compound; symmetry; case; method; remark; result; observed
ordered CaMg₀.₅Hg₀.₅S₂; P-3m1, no. 164; (01-12) surface; r2SCAN; -; surface energy σ 0.4 J/m²; -
Cu₄Pt; I4/m, no. 87; (231) surface; r2SCAN; -; surface energy σ 1.7 J/m²; -
Ti4C3S; P63/mmc; -; r2SCAN; -; V/N 11 Å³ per atom; -
MoPO₄; Cmcm, no. 63; temperature: 300; r2SCAN+U; -; "four-phonon contribution to the total scattering rate of heat-carrying phonons at room temperature (BTE, r2SCAN+U) 5.1 %; MFP above which phonons contribute half of κL at room temperature from the Boltzmann transport equation with r²SCAN+U 110.4 nm"; -
forsterite (Mg₂SiO₄); -; -; r2SCAN+rVV10; -; net spin moment 0.0 μB per atom; -
Sn₂La₂O₇ pyrochlore; -; wavelength: 193, thickness: 1200, diameter: 40, bias: 3, gap: HSE06, bands: semilocal; a photodiode's simulation (drift-diffusion, with HSE06's gap and AMSET on r2SCAN's bands); -; "photodiode f_3dB 11.26 GHz; quantum efficiency η at λ = 193 nm 100 %; bandwidth-efficiency product 11.26 GHz; saturation photocurrent density 1900.2 A/cm²"; -
LiGeN; R3m, no. 160; (11-20) surface; r2SCAN+rVV10; -; valence band maximum below the vacuum level 4.7 eV; -
Li2ScZr4Se8; C2/m; -; r2SCAN; -; "hyperbolic bandwidth 0.00 eV; C* value in CIELAB colour space 14; CIELAB lightness 51; a* -9; CIE b* -11; lowest plasma energy Ep over electric-field directions 3.09 eV"; -
θ-CuGa2; P4/mmm; -; r2SCAN+rVV10; -; formation enthalpy -0.1 eV atom⁻¹; -
GaFe₃GeTe₃; R3m, no. 160; -; r2SCAN; the magnetic order is undecided; net spin moment 0.9 μB per atom; -
Sn₂GeTe₃; Pnma, no. 62; -; r2SCAN's bands fitted to HSE06's (with spin-orbit coupling); -; E_CBM − E_VBM of the bands used (HSE06+SOC) 0.67 eV; -
Be₂Y₂BaAs₄; R-3m, no. 166; (10-17) surface; r2SCAN+rVV10; -; valence band maximum below the vacuum level 3.8 eV; -
ordered HgGa₂Ge₀.₅Si₀.₅P₄; P2, no. 3; -; HSE06; -; theoretical band gap 1.3 eV; -
AlGa₂ZnLaP₄O; P3m1, no. 156; -; HSE06; -; formation enthalpy -1.1 eV atom⁻¹; -
ordered TcGa₀.₅Al₀.₅Ge₀.₅Si₀.₅; P4mm, no. 99; -; HSEsol; -; "theoretical direct band gap 1.42 eV; theoretical band gap in the presence of spin-orbit coupling 1.15 eV; density 8.09 g/cm³; decomposition energy (negative if stable) 18 meV/atom"; -
RhBiSe₂; R-3m, no. 166; -; a learned potential, on a structure that the potential relaxed and DFT didn't; -; "volume of the MLFF-optimized structure without DFT optimization 24.08 Å³ per atom; E_f (MLIP energy and geometry, not DFT-relaxed) -0.367 eV atom⁻¹; MLP-predicted formation energy with respect to competing phases for a structure relaxed by the MLP only, without DFT 83 meV/atom"; -
SnO; Pmn2₁, no. 31; -; r2SCAN+rVV10; -; "density 5.88 g/cm³; decomposition energy (negative if stable) 130 meV/atom; energy of cohesion 4.49 eV atom⁻¹"; "SnO (P4/nmm): cohesive energy = 833 kJ/mol (heats of formation); SnO (tetragonal, P4/nmm): density = 6.39 g/cm³"
Cd₅Cu₂Cs₄S₈; C2, no. 5; -; HSE06; -; theoretical band gap 3.1 eV; -
AlIn₃Ho₅; P6₃/mcm, no. 193; wavelength: 633, thickness: 10; PBEsol, from the optical spectrum; -; Drude plasma energy ħω_p 1.86 eV; -
VTiO₄; Cm, no. 8; -; r2SCAN+U; -; "largest local moment 0.76 μ_B; μ0M 0.17 T; ferromagnetic stabilization energy relative to the lowest competing magnetic order 2 meV per magnetic atom"; -
Sn3Ge; Pmc21; temperature: 300, bands: hse06, doping: 20; r2SCAN's bands fitted to HSE06's (with spin-orbit coupling); -; HSE06+SOC band gap of the bands used (negative for band overlap) -0.06 eV; -
InBiSe₂; P4/mmm, no. 123; (102) surface; r2SCAN+rVV10; -; surface energy σ 0.2 J/m²; -
InNb₃TiZr; P4mm, no. 99; -; r2SCAN+rVV10; -; V/N 19 Å³ per atom; -
Cr3O5; C2/c; -; r2SCAN+U; -; theoretical band gap 0.0 eV; -